rhombohedral MgCoO3 (10-11) [R-3], 8.1 Å thick
functional: r2SCAN+rVV10
ionisation energy: 5.05 eV

CrB-type ScGa (100), 15.8 Å thick
functional: HISS
theoretical electronic band gap: 0.00 eV

CuC4N2H4Cl2 [C2/m]
functional: rVV10
maximum site-projected spin moment: 0.541 μ_B

rhombohedral BaAu2Sn [R-3m]
functional: r²SCAN
density of electronic states g(E) within roughly 0.2 eV on either side of the Fermi level: 0.389 states/eV per atom
average vF: 7.663 10⁵ m/s